Simulation summary

Q: What does LDA give for a (11-20) film of CoAg (around 8 Å thick, {110} surface in the parent cubic setting, substitutional Pd on the outermost Ag sites)?
A: The density of states within about 0.2 eV of the Fermi energy is 1.254 states/eV per atom, the spin polarisation of the electronic states near the Fermi level is -78.17 % and the largest local spin magnetic moment μ_spin is 1.905 Bohr magnetons.

Q: What does GGA-PBEsol give for the Pd₄S (100) surface (space group P4̄2₁c, tetragonal) (film thickness 10.2 Å)?
A: The density of states within about 0.2 eV of the Fermi energy is 0.832 states/eV per atom.

Task: estimate the r²SCAN result for Li3Al2 (space group R-3m).
Answer: density of states within about 0.2 eV of the Fermi energy 0.185 states/eV per atom

Task: estimate the r²SCAN result for Zr₂NbCN₂ (space group Imm2, orthorhombic).
Answer: density of states within about 0.2 eV of the Fermi energy 0.319 states/eV per atom

Q: What does GGA-PBEsol give for a (110) film of FeCo (thickness ≈ 10 Å, Ru substituted for the outermost Co)?
A: The density of states within about 0.2 eV of the Fermi energy is 1.066 states/eV per atom, the spin polarisation of the electronic states near the Fermi level is -15.43 % and the largest local spin magnetic moment μ_spin is 2.751 Bohr magnetons.

Task: estimate the RPBE result for the TiGeSi (010) surface (space group Fdd2, orthorhombic) (film thickness 6.5 Å).
Answer: density of states within about 0.2 eV of the Fermi energy 0.982 states/eV per atom

Task: estimate the GGA-PBEsol result for NaCl-type SnSb (remark: doubtful).
Answer: density of states within about 0.2 eV of the Fermi energy 0.458 states/eV per atom

Q: What does r²SCAN give for the bcc V (110) surface (film thickness 12.7 Å)?
A: The density of states within about 0.2 eV of the Fermi energy is 1.599 states/eV per atom.

Q: What does PW91 give for a (100) film of CoNi₃Si₄ (film thickness ~8 Å, plane indexed on the ordered lattice, Ge replacing the outermost Si atoms)?
A: The density of states within about 0.2 eV of the Fermi energy is 0.436 states/eV per atom.

Q: What does LDA give for Co₃Ge₂ (space group P6̄m2, hexagonal)?
A: The density of states within about 0.2 eV of the Fermi energy is 1.036 states/eV per atom, the spin polarisation of the electronic states near the Fermi level is -43.43 % and the largest local spin magnetic moment μ_spin is 0.929 Bohr magnetons.

Task: estimate the GGA-PBEsol result for the PdPb₂ (101) surface (space group I4/mcm, tetragonal) (film thickness 8.9 Å).
Answer: density of states within about 0.2 eV of the Fermi energy 0.556 states/eV per atom

Task: estimate the GGA-PBEsol result for the (110) surface of TiCoCuAl (space group Pmm2) (4.4 Å film).
Answer: density of states within about 0.2 eV of the Fermi energy 1.011 states/eV per atom

Task: estimate the GGA-PBEsol result for the ZrP₂ (010) surface (space group Pnma, orthorhombic) (film thickness 5.2 Å).
Answer: density of states within about 0.2 eV of the Fermi energy 0.247 states/eV per atom

Q: What does r²SCAN give for the ThRh₂Si₂ (100) surface (space group I4/mmm, tetragonal) (film thickness 8.1 Å) (remark: doubtful)?
A: The density of states within about 0.2 eV of the Fermi energy is 0.398 states/eV per atom.

Q: What does GGA-PBE give for the HfTiSi₂ (010) surface (space group P2₁/m, monoclinic) (film thickness 3.7 Å)?
A: The density of states within about 0.2 eV of the Fermi energy is 0.681 states/eV per atom.

Q: What does GGA-PBEsol give for the Heusler MnNi₂Al (110) surface (film thickness 4.0 Å)?
A: The density of states within about 0.2 eV of the Fermi energy is 0.689 states/eV per atom, the spin polarisation of the electronic states near the Fermi level is -8.90 % and the largest local spin magnetic moment μ_spin is 3.638 Bohr magnetons.